Crystal & Symmetry & Theory & Result & experimental value \\
\hline
hexagonal LiZnSb & P63mc & r²SCAN & smallest principal value of the conduction-band effective mass tensor 0.22 m_0; maximum directional electron effective mass 0.78 m_0; m*$_{DOS}$,e 0.88 m_0; interband spacing to the next-higher band at the electron band edge 0.49 eV; closest approach in energy of the next band to the lowest conduction band in the vicinity of the CBM 0.16 eV; lowest hole effective mass in any crystal direction 0.10 m_0 & - \\
WMoB2 & Amm2 & r²SCAN & mass density 12.13 g/cm³; energy relative to the most stable decomposition products 13 meV/atom; E$_{coh}$ 6.94 eV atom⁻¹; Fermi-level density of states 0.40 per eV per atom & - \\
rubidium auride & Pm$\bar{3}$m, #221 & PBE & m$_e$* 0.27 m_0 & - \\
W$_3$Se$_2$S$_4$ & P$\bar{6}$2m, #189 & HSE06 & calculated minimum vertical gap between the valence and conduction bands 2.02 eV & - \\
InGaF$_4$ & Cmcm, #63 & HSE06, on the structure from r²SCAN & HSE06 electronic dielectric constant 2.88 & - \\
BaSrNb$_2$O$_6$ & Fm$\bar{3}$m, #225 & PBEsol & mass density 6.35 g/cm³; Fermi-level density of states 0.23 per eV per atom & - \\
sodium gallate & Pna2$_1$, #33 & HSE06 & calculated minimum vertical gap between the valence and conduction bands 4.69 eV & - \\
orthorhombic perovskite bismuth indate & Pna2$_1$, #33 & r²SCAN & mass density 8.72 g/cm³; energy relative to the most stable decomposition products 29 meV/atom; E$_{coh}$ 4.18 eV atom⁻¹ & - \\
thiospinel CuIr$_2$S$_4$ & Fd$\bar{3}$m, #227 & r²SCAN & resistivity ρ at 300 K 144.4 μΩ cm & - \\
berlinite (aluminum phosphate) & - & r²SCAN & calculated bandgap 6.54 eV & AlPO4 (phase not stated): optical gap 8.1 eV \\
K$_3$OBr & C2/m, #12 & HSE06 & calculated minimum vertical gap between the valence and conduction bands 1.88 eV & - \\
NaZnP & P-6m2 & r²SCAN & ion-clamped dielectric constant 7.58; lowest optic-mode frequency ω$_{opt}$,min 115 cm^-1; maximum zone-center phonon frequency with LO-TO splitting 393 cm^-1; in-phase vibration frequency of Na and its periodic replicas 123 cm^-1 & - \\